We ran ωB97M-V//ωB97X-D3(BJ) on gaseous LaCl(NEtMe) (name: chloro(ethylmethylamido)lanthanum) (remark: not checked against measurements) and found that its adiabatic electron affinity EA_ad is 0.92 eV. We ran r²SCAN on an O atom (bonded to 1 In, 1 Ga and 2 Zn; 2.90 Å from the defect) at an O vacancy holding one H (charge -1; as H on metal; the missing O was bonded to 1 Ga and 2 Zn; nearest metals Ga at 1.8 Å, Zn at 2.0 Å, Zn at 2.6 Å, Zn at 3.2 Å and Zn at 3.7 Å) in amorphous mixed oxide of indium, gallium and zinc in the atomic proportions 1:1:2 (remark: not checked against measurements; a learned potential made the glass; it may ionize in a larger cell; metals trap two of the electrons, and in HSE06 such forms are almost never as stable as charge +1; includes a lasting rearrangement of the glass; without the cell's charged background, about 0.2 eV higher per unit of positive charge; with the core hole its sign may differ) and found that its initial-state contribution to the O 1s binding energy shift from the average over O atoms in the defect-free film is -0.30 eV and its initial-state contribution to the O 1s binding energy shift, referenced to the same atom with no defect present is 0.21 eV. We ran DD-RSH-CAM on interstitial titanium (Ti_i) in B-Nb2O5 in C2/c (remark: a lower state may be missing; this method missed its lab check on levels) and found that its zero-phonon line (ZPL) for hole capture at q = +3 is 3.79 eV, its Franck-Condon shift dFC for capture of a hole by a center of charge +3 is 1.34 eV, its ⟨ħω⟩ (h⁺ capture, initial q = +3) is 76 meV, its lower bound on the Huang–Rhys factor S for hole capture in charge state +3 is 17.7, its classical barrier for nonradiative hole capture in charge state +3 is 1.11 eV and its emission peak energy for radiative hole capture in charge state +3 is 2.44 eV. We ran r2SCAN-D4//ωB97X-D3(BJ) on gaseous MoClBr2 (name: dibromochloromolybdenum) (remark: not checked against measurements) and found that its IE_v is 8.64 eV, its adiabatic ionization potential is 8.54 eV, its E(neutral) − E(anion) with both at the neutral equilibrium geometry is 1.83 eV, its adiabatic electron affinity EA_ad is 2.45 eV and its negative-ion vertical detachment energy is 2.97 eV. When CH3F adsorbed on C49 TiSi2(021) with Si termination (a < c < b setting) is calculated with r2SCAN+rVV10//rev-vdW-DF2 (remark: the same calculation in rev-vdW-DF2 missed its lab check on binding energies), the harmonic-oscillator adsorption free energy at 10 Pa, 200 °C is 0.76 eV, the harmonic-oscillator adsorption free energy at 10 Pa, 300 °C is 0.94 eV and the harmonic-oscillator adsorption free energy at 10 Pa, 400 °C is 1.13 eV. When an S atom (bonded to O of the surface; accepting 2 H bonds from O) of adsorbed atomic S on a-Al2O3 (7.2 OH/nm²) (surface coverage 0.90 nm⁻²) is calculated with r2SCAN on r2SCAN+rVV10 geometries (remark: one small patch, and a learned potential made the glass; the surface is metastable, as it has a lower form; at best metastable, as a reacted form is lower; less sure, as electrons probably drifted into a level that the hole pulls down), the net Bader charge of the core-ionized sulfur atom, core-hole charge included is 0.22 e and the increase in the adsorbate's Bader electron population with the core hole (an overestimate of the charge transfer) is 0.59. When RuZr5Sb3 in P63/mcm is calculated with r²SCAN, the a is 8.692 Å and the c is 5.869 Å. We ran r2SCAN with HSE06 band edges on a silicon atom occupying a copper lattice site (Si_Cu) in cuprite (Cu2O) (using elemental reference phases for the atomic chemical potentials) (remark: not checked against measurements) and found that its formation energy for EF in the middle of the band gap is 0.20 eV and its equilibrium charge state for a mid-gap Fermi level is 1 e. When the zinc-blende phase of AlN in which beryllium substitutes for 8.33% of the cations and oxygen for 8.33% of the anions (fully relaxed Al44Be4N44O4 supercell, one special quasi-random structure) is calculated with GGA-PBEsol (remark: not checked against measurements), the total energy relative to the wurtzite structure is 40.0 meV per formula unit. We ran HSE06 ΔSCF on r2SCAN+rVV10 geometries on a C atom (bonded to 2 H and 2 C; one of 3 alike) of gaseous tris(ethylcyclopentadienyl)yttrium (Y(EtCp)3) (isolated molecule) (remark: its lab check passed, but lacked some of these elements) and found that its C 1s core-electron binding energy (CEBE) relative to vacuum after calibration to a single measured line is 290.53 eV and its C 1s BE shift from C with 4 bonded H neighbors in CH4 vapor is -0.31 eV. We ran GGA-PBEsol on the solute Cd on the (111) surface of Pd in Fm-3m (Cd substituting for an edge Pd atom of the close-packed B-type step (triangular microfacet) on unreconstructed vicinal (332), terrace width 12.7 Å, one Cd per 8.2 Å of step) and found that its height h above the ideal (unrelaxed) step edge is 0.08 Å, its lateral position relative to the bulk-terminated step edge (lower-terrace side positive) is 0.00 Å and its closest Cd-Pd contact is 2.76 Å. When a single Ru adatom at an A step (with a square microfacet) of Rh(111) is calculated with transition-state theory on r2SCAN+rVV10 with PBEsol's prefactor (remark: this method missed its lab check on barriers; functionals disagree on its spin; the slab's magnetism may be an artefact), the single-path rate of terrace migration by hopping at 25 °C is 3.6e+09 s⁻¹, the single-path rate of terrace migration by hopping at 100 °C is 1.5e+10 s⁻¹, the single-path rate of terrace migration by hopping at 250 °C is 7.4e+10 s⁻¹ and the single-path rate of terrace migration by hopping at 400 °C is 1.8e+11 s⁻¹. We ran HSE06 on r2SCAN geometries on an O atom (bonded to 2 In and 2 Zn at 1.94 to 2.16 Å) in amorphous In-Ga-Zn oxide (In:Ga:Zn = 3:1:2) (defect-free, quenched sample 5) (remark: such values missed their lab check; a learned potential made the glass) and found that its ¹⁷O quadrupolar coupling constant C_Q is -1.90 MHz. When an In atom (neighbours O at 2.11, 2.13, 2.16, 2.17 and 2.30 Å; H at 1.89 Å; nearest metal In at 3.16 Å; 1.89 Å from the defect) at interstitial H (charge -1; as H on metal; nearest metals In at 1.9 Å, In at 2.0 Å, In at 2.9 Å, In at 3.1 Å and In at 3.1 Å) in amorphous In2O3 is calculated with HSE06 on r2SCAN geometries (remark: such values missed their lab check, which had only other elements; a learned potential made the glass; usually not the lowest form at this charge), the nuclear quadrupole interaction constant C_Q(¹¹⁵In) is -113 MHz and the asymmetry ηQ of the quadrupole coupling tensor is 0.66. We ran HSE on N on O's site in amorphous Ga-Zn oxide (Ga:Zn = 2:1) (at an O site originally bonded to Ga at 1.87 Å, Ga at 1.90 Å, Ga at 1.94 Å, Fermi level at the conduction band minimum, against ½N2 and ½O2) (remark: a learned potential made the glass; not checked against measurements, and a related check on crystals missed; a single hole may be bound too weakly; one site in one model) and found that its charged-state formation energy (q = 0) is 4.35 eV. We ran LDA on tetragonal (P42/nmc) HfO2 with In on 6.25% of the cation sites and compensating vacancies on 1.56% of the O sites (clamped to the polar phase's (111) plane at +2% biaxial strain, in its own lowest orientation, one quasi-random Hf30In2O63 cell) (remark: not checked against measurements; the tetragonal cell is distorted, and is tetragonal only on average) and found that its ε∞ (mean) is 5.10.